DFT results

InGaZnO<sub>4</sub> in the amorphous state, O atom (bonded to 2 In and 1 Ga at 1.89 to 2.10 Å), quenched structure 3, no defects by HSE06 on r2SCAN geometries (remark: such values missed their lab check; a learned potential made the glass) => ¹⁷O quadrupole coupling constant (C_Q) 5.97 MHz